First-principles data

Y substituting for Si in zinc-blende GeSi [F-43m] (off-center yttrium in the +1 charge state, ordered host model) was studied in r²SCAN (remark: rough, as its electronic state depends on the k-points), where its d(Y–Ge) for the nearest Ge atom among the neighbours of Y and of its original site equals 2.69 angstrom, its yttrium–germanium separation (2nd closest Ge atom neighbouring Y or its initial position) equals 2.72 angstrom and its yttrium–germanium separation for the 3rd to 4th closest Ge atoms in the combined coordination environment of Y and its starting site equals 2.85 angstrom.